At the EAM (force field) level, fluorite-type Al2Cu (#225) shows a lowest optical phonon at the zone centre (negative if imaginary) of 223.2 cm⁻¹.
According to DFT (PBE), Zr2BiKSe6 (#123) has a volume of 29.0 Å³/atom.
At the SevenNet-l3i5 (machine-learned potential) level, RuPd (P4/mmm) (remark: without LO-TO splitting) shows a highest zone-center phonon of 220 cm-1.
According to PET-OMAD-S (machine-learned potential), WZrSi2 (#47) (remark: without LO-TO splitting) has a highest zone-center phonon of 432 cm-1.